We ran r²SCAN on Ti10PdSb5 [I422] and found that its mean Bader charge on titanium atoms is 0.99 e, its mean Bader charge on palladium atoms is -1.74 e and its mean Bader charge on antimony atoms is -1.63 e.
When Hg5TeS4 [P3m1] is calculated with r2SCAN+rVV10, the mean Bader charge on mercury atoms is 0.51 e, the mean Bader charge on tellurium atoms is -0.16 e and the mean Bader charge on sulfur atoms is -0.59 e.
We ran r²SCAN on LaCoZn [C2/m] and found that its mean Bader charge on lanthanum atoms is 1.23 e, its mean Bader charge on cobalt atoms is -0.65 e and its mean Bader charge on zinc atoms is -0.58 e.
When K2BaAcF8 [I-4m2] is calculated with r²SCAN, the mean Bader charge on potassium atoms is 0.90 e, the mean Bader charge on barium atoms is 1.73 e, the mean Bader charge on actinium atoms is 2.49 e and the mean Bader charge on fluorine atoms is -0.75 e.
When CaNi5As3 [Cmcm] is calculated with r²SCAN, the mean Bader charge on calcium atoms is 1.44 e, the mean Bader charge on nickel atoms is 0.02 e and the mean Bader charge on arsenic atoms is -0.52 e.
When BaRh2B2 [I4/mmm] is calculated with r²SCAN, the mean Bader charge on barium atoms is 1.30 e, the mean Bader charge on rhodium atoms is -0.43 e and the mean Bader charge on boron atoms is -0.22 e.
We ran r²SCAN on La2Pt3CuZn4 [P-4m2] and found that its mean Bader charge on lanthanum atoms is 1.65 e, its mean Bader charge on platinum atoms is -1.33 e, its mean Bader charge on copper atoms is -0.17 e and its mean Bader charge on zinc atoms is 0.22 e.
We ran r²SCAN on Tl2BeF4 [Pnma] and found that its mean Bader charge on thallium atoms is 0.89 e, its mean Bader charge on beryllium atoms is 1.78 e and its mean Bader charge on fluorine atoms is -0.89 e.
We ran r²SCAN on Ba3La3Cu6O14 [Fmm2] and found that its mean Bader charge on barium atoms is 1.55 e, its mean Bader charge on lanthanum atoms is 2.12 e, its mean Bader charge on copper atoms is 1.07 e and its mean Bader charge on oxygen atoms is -1.25 e.
We ran r²SCAN on TiRuP [P-62m] and found that its mean Bader charge on titanium atoms is 1.49 e, its mean Bader charge on ruthenium atoms is -0.45 e and its mean Bader charge on phosphorus atoms is -1.04 e.
When Sr2Pd12Ge7 [P-6] is calculated with r²SCAN, the mean Bader charge on strontium atoms is 1.38 e, the mean Bader charge on palladium atoms is -0.35 e and the mean Bader charge on germanium atoms is 0.21 e.
When W2Cr3Fe [R-3m] is calculated with r²SCAN, the mean Bader charge on tungsten atoms is 0.02 e, the mean Bader charge on chromium atoms is 0.12 e and the mean Bader charge on iron atoms is -0.39 e.